{"compound": "SiSiSi(ads) on Ru(0001)", "method": "rev-vdW-DF2", "remark": "this method missed its lab check; an adsorbate's atoms are at most weakly bonded to each other; some starts fell apart, so it may be short-lived", "formation energy relative to SiH4(g) and H2(g) [eV]": -3.55}